Crystal; Space group; System; Functional; Remark; Result
α-quartz silica; -; fluorine–carbon complex (FO–CSi), net spin 0 μB at charge +1 and 1 μB at charge 0, in a metastable form at charge 0; HSE; -; "ε(+1/0) − Ev 5.18 eV; Ec − ε(+1/0) 2.64 eV"
silicon carbodiimide nitride; Aea2; substitutional rhodium on the silicon site (RhSi); HSE; "less sure for a partly filled d or f shell; the carriers may be the host's own; a charge may not be stable; the host's gap may be too narrow"; "ε(-2/-4) − Ev 5.27 eV; Ec − ε(-2/-4) 0.51 eV"
Se on S's site in free-standing monolayer SnS (puckered); -; -; rev-vdW-DF2; "an unsure charge correction; its spin or shape changed in this method; such values missed their lab check"; "ε(0/-2) − Ev 2.03 eV; Ec − ε(0/-2) -0.52 eV; position of the 0/-2 defect transition level relative to E_vac -2.76 eV"
diamond cubic silicon; Fd-3m; carbon–tin complex (C_{i}–Sn_{Si}), net spin 0 μB at charge 0 and 1 μB at charge -1; HSE; -; "ε(0/-1) − Ev 1.07 eV; Ec − ε(0/-1) 0.07 eV"